Calculated properties

| Compound | Case | Method | Remark | Result |
|---|---|---|---|---|
| clean cubic TaN(100) in a distorted geometry | I atom (bonded to Si, and to Ta of the surface; one of 2 alike) of intact adsorbed SiH2I2, coverage = 0.65/nm2 | r2SCAN on r2SCAN+rVV10 geometries | the thin slab distorts; the surface is metastable, as it has a lower form; at best metastable, as a reacted form is lower | ground-state Bader charge of I -0.56 e; Bader charge on core-ionised I, counting the hole's positive charge 0.00 e; adsorbate Bader electron gain in the core-hole state (overstates charge transfer) 0.45; spread of the I 3d5/2 initial-state shifts across like atoms (highest minus lowest) 0.06 eV |
| OH-terminated anatase TiO₂(001) (4.7 terminal OH nm⁻²) | I atom (bonded to Hf, and to Ti of the surface; one of 3 alike) of intact adsorbed HfI4, coverage = 0.78/nm2 | r2SCAN on r2SCAN+rVV10 geometries | the real surface's full reconstruction is left out | ground-state Bader charge of I -0.57 e; Bader charge on core-ionised I, counting the hole's positive charge 0.06 e; adsorbate Bader electron gain in the core-hole state (overstates charge transfer) 0.24; spread of the I 3d5/2 initial-state shifts across like atoms (highest minus lowest) 0.16 eV |
| adsorbate-free hexagonal La₂O₃(0001) | I atom (bonded to 3 La of the surface) of reacted SiH2I2 (split into H2ISi (on La and O) and I (on La)), coverage = 0.83/nm2 | r2SCAN on r2SCAN+rVV10 geometries | other products may be lower; a little less sure, as it converged slowly | Bader charge on core-ionised I, counting the hole's positive charge 0.04 e; adsorbate Bader electron gain in the core-hole state (overstates charge transfer) 0.19 |
| bare (111)-oriented iridium surface | I atom (bonded to H, and to Ir of the surface) of intact adsorbed HI, coverage = 0.98/nm2 | r2SCAN on r2SCAN+rVV10 geometries | at best metastable, as a reacted form is lower | ground-state Bader charge of I 0.28 e; Bader charge on core-ionised I, counting the hole's positive charge 0.40 e; adsorbate Bader electron gain in the core-hole state (overstates charge transfer) 0.77 |